Pd5Ag2Bi (I4/mmm), (112) surface / DFT (r2SCAN) / surface energy 1.24 J/m2
Nb2 O12 Y5 (11-2) surface (No. 12) / DFT (r2SCAN) / surface energy 0.91 J/m2
Ag2 In3 K1 (310) surface (No. 63) / DFT (r2SCAN) / surface energy 0.54 J/m2
In15 O40 Pb8 Sb1 (010) surface (No. 8) / DFT (r2SCAN) / surface energy 0.74 J/m2
Gd1 In1 Ni4 (211) surface (No. 216) / DFT (r2SCAN) / surface energy 1.70 J/m2
Hg2 Mo2 O7 (10-4) surface (No. 13) / DFT (r2SCAN) / surface energy 0.26 J/m2
In5Sn6 (C2/m), (001) surface / RPBE (remark: perhaps lowered by a distortion) / surface energy 0.24 J/m2
Ba2 O5 Sc2 (110) surface (No. 55) / DFT (r2SCAN) / surface energy 0.83 J/m2
MgNi3C (Pm-3m), (100) surface, no spin / DFT-PBEsol / surface energy 1.83 J/m2
Al3BN4 (Cm), (10-1) surface / DFT (r2SCAN) / surface energy 2.03 J/m2
Cd1 Ga1 S1 Sb1 (01-15) surface (No. 160) / r2SCAN+rVV10 (remark: may be polar) / surface energy 0.77 J/m2
C5 Sc8 (11-1) surface (No. 12) / r2SCAN+rVV10 / surface energy 1.47 J/m2